Simulation summary

HSE06 gives tetragonal CaY2Ge4O12 in P4/nbm a magnetic moment of 0.00 Bohr magnetons per atom.
r2SCAN predicts that δ-tantalum oxide nitride has a ρ of 8.93 g/cc, an energy relative to the most stable decomposition products of 74 meV/atom and a cohesive energy of 7.30 eV/atom.
r2SCAN gives cubic CdIn5O8 in F-43m a cell volume per atom of 14.0 A^3/atom.
r2SCAN predicts that the (021) surface of GaAl7N8 in Cm has a surface energy of 2.36 J/m2.
r2SCAN predicts that hexagonal Er2MnIr3 in P63/mmc (remark: 4f moments left out) has a magnetic moment of 0.00 Bohr magnetons per atom.
r²SCAN+rVV10 predicts that tetragonal Na2BaTa2O7 in I4/mmm (remark: with most of the surface rearranged) has an elongation of the equilibrium morphology of 1, a flatness of the minimum-surface-energy crystal shape of 1.76, a surface area fraction of the dominant form on the equilibrium crystal shape of 46 %, an average surface energy of the equilibrium crystal shape of 0.92 J/m2, an energy of formation for a particle 5 nanometres in size of -2.880 eV/atom and a Wulff shape sphericity Ψ of 0.85.
band alignment in G0W0 (on r²SCAN's bands) gives the (110) surface of zinc blende gallium(III) phosphide an E_vac − E_VBM at the G0W0 level of 6.16 eV and an EA (G0W0, most stable surface) of 3.75 eV. Experiment gives it an ionisation energy of 5.98 eV (single crystal, (110) face, 1x1 surface) and an electron affinity of 3.45 eV (single crystal, (110) face, cleaved surface, approximate preliminary value, photoemission).
RPBE predicts that the (114) surface of tetragonal NbNi12Sn3 in P4/mmm has a RPBE-calculated hydrogen adsorption energy ΔE_H* of -0.747 eV, a RPBE Ead(CO) of -1.71 eV and an energy of adsorption of H minus that of CO using the Hammer–Hansen–Nørskov revised PBE (RPBE) functional of 0.97 eV.
the study of adsorption in HSE06 (starting from r²SCAN's structures) predicts that the (0001) surface of rhombohedral rhodium sesquioxide in R-3c (slab: large) has a HSE06 adsorption energy of H2O of -0.85 eV, a HSE06 adsorption energy of NH3 of -1.14 eV and an E_ads(H2O) − E_ads(NH3) (HSE06) of 0.29 eV.
HSE06 predicts that triclinic NaSr7Ti6Ir2O24 in P1 has a heat of formation of -2.78 eV/atom.
r2SCAN gives a neutral v_Au center in orthorhombic SrAuIn in Pnma (at the Au-rich extreme) an E_form of 1.74 eV.
HSE06 gives trigonal BaCaNb4N8 in P-31m a calculated band gap of 3.24 eV.
r2SCAN gives the (011) surface of orthorhombic CaPtZn in Cmcm a surface energy of 0.98 J/m2.
r²SCAN+D4 gives orthorhombic cyclooctasulfur monoxide in Pca21 a heat of formation of -0.13 eV/atom.
r2SCAN predicts that the (102) surface of tetragonal Cr2Mn3Ga in P4/mmm has a surface energy of 1.57 J/m2.
HSE06 predicts that monoclinic PbW2O8 in P2/c has a calculated direct band gap of 3.10 eV, a calculated electronic band gap Eg with SOC included of 3.01 eV, a ρ of 8.16 g/cc and an energy relative to the most stable decomposition products of 125 meV/atom.